First-principles data

## ZrSnSe$_{3}$ in Pnma
HSE06+D3 results
total magnetic moment per atom: 0.00 μB/atom

## Na$_{2}$ZnSe$_{2}$ in Ibam
r2SCAN+rVV10 results
total magnetic moment per atom: 0.00 μB/atom

## BiBO$_{3}$ in P2$_{1}$/c
r2SCAN+rVV10 results
total magnetic moment per atom: 0.00 μB/atom

## GeSi$_{2}$O$_{6}$ in C2
PBE0 results
total magnetic moment per atom: 0.00 μB/atom